Calculated properties

conversion of adsorbed HCOOH and adsorbed chlorine into adsorbed HCOO and adsorbed HCl on Rh(211)
functional: harmonic transition-state theory on rev-vdW-DF2
remark: this method missed its lab check on barriers; freeing the products takes more than this barrier; a reactant or product has no intact minimum
log10 k_fwd (s⁻¹ per site, unit coverages) at 200 °C: 4.1
log10 k_fwd (s⁻¹ per site, unit coverages) at 300 °C: 5.6
log10 k_fwd (s⁻¹ per site, unit coverages) at 400 °C: 6.7

scission of surface-bound Mo(C2H5)I3 into surface-bound MoI3 and C2H5 on Mo(110)
functional: harmonic transition-state theory on r2SCAN+rVV10//rev-vdW-DF2
remark: the same calculation in rev-vdW-DF2 missed its lab check on barriers; the barrier may be too low, as DFT didn't follow the whole path
lg(k_fwd/s⁻¹) at 200 °C: 9.6
lg(k_fwd/s⁻¹) at 300 °C: 10.1
lg(k_fwd/s⁻¹) at 400 °C: 10.5

the reaction CH2CH* → C2H2* + H* on Ir(111)
functional: harmonic transition-state theory on rev-vdW-DF2
remark: this method missed its lab check on barriers
lg(k_fwd/s⁻¹) at 200 °C: 10.6
lg(k_fwd/s⁻¹) at 300 °C: 11.1
lg(k_fwd/s⁻¹) at 400 °C: 11.4
log₁₀(k_−1/s⁻¹), reverse step, per site with θ = 1 for each reacting adsorbate, T = 300 °C: 6.9

reaction cyclo[C(C)CCHC(CC)CHCH]* → CCHC(CC)CHCHCC* on Ru(0001) precovered with 9.8 O per nm², supercell area of 1.02 nm²
functional: harmonic transition-state theory on optB88-vdW//rev-vdW-DF2
remark: the same calculation in rev-vdW-DF2 missed its lab check on clean surfaces' barriers; the layer rearranges into a higher form than its reference, and a lower one may exist
lg(k_fwd/s⁻¹) at 200 °C: 1.9
lg(k_fwd/s⁻¹) at 300 °C: 4.1
lg(k_fwd/s⁻¹) at 400 °C: 5.6